Calculated properties

crystal  symmetry  system  method  remark  work function [eV]
Ti2VC3  I4/mmm  (100) surface, 4.5 Å film  HSE06  -  4.10
MgPdGa  -  thin (10-10)-oriented layer, ≈8-Å-thick layer, indices in the ordered crystal's lattice basis  HISS  -  4.27
Ta3Al  Cmcm  (001) surface, 9.3 Å film  LDA  -  5.01
(110)-oriented Co3CuAl4 surface  P2/m  11.5 Å thick  r2SCAN  -  4.59
MgPd2As  Cmcm  (001) surface, 10.8 Å film  r2SCAN  -  3.95
(0001)-oriented TiCo3 surface  P63/mmc  14.4 Å thick  r2SCAN  doubtful  4.86
(100)-oriented Ni2SeTe2 surface  P-1  10.9 Å thick  HSEsol  -  5.09
(001)-oriented plutonium dodecaboride surface  Fm-3m  11.1 Å thick  PBEsol  -  5.17
Nb2AgF12  -  freestanding sheet  MS1  -  8.31
(10-10)-oriented Sc4IrCu2Zn surface  R-3m  4.0 Å thick  N12  -  2.86
(11-20)-oriented AgRu surface  R-3m  8.1 Å thick  LDA  -  4.46
(110)-oriented Ti2Pd2AlSb surface  I-42d  8.5 Å thick  PBEsol  -  4.16
(11-20)-oriented RuAgCu2 surface  P3m1  8.0 Å thick  HSE06  doubtful  4.14
(100)-oriented Ti5In2Sb surface  I4/mmm  4.1 Å thick  HSE12s  -  4.12
(10-10)-oriented Sr2CaAg6 surface  P6/mmm  7.1 Å thick  r2SCAN  doubtful  3.36
(010)-oriented Sc4FeBi surface  C2/c  12.4 Å thick  PBEsol  -  3.29
(111)-oriented L12 UIr3 surface  -  6.9 Å thick  LDA+SOC  -  4.63
Sc2InN  -  thin (10-10)-oriented layer, ≈14-Å-thick layer, indices in the ordered crystal's lattice basis  HSE06  -  3.38
LaNi2Ga  -  thin (10-10)-oriented layer, film thickness ~11 Å, plane indexed on the ordered lattice, Y replacing the outermost La atoms  r2SCAN  -  3.69
(110)-oriented BaCa2Mg surface  P4mm  11.6 Å thick  r2SCAN+SOC  -  2.64
(001)-oriented TiNbAu surface  P4/nmm  9.2 Å thick  HSE06  -  4.43
(010)-oriented Zr2Ru3PdSi3 surface  Amm2  21.7 Å thick  r2SCAN  -  3.73
Y7Pd2S2  -  (010) film, about 15 Å thick (on the ordered crystal's own axes), with La for the outermost Y  PBEsol  -  3.38
(110)-oriented LaPd2Sn2 surface  C2/m  13.0 Å thick  PBEsol  -  4.48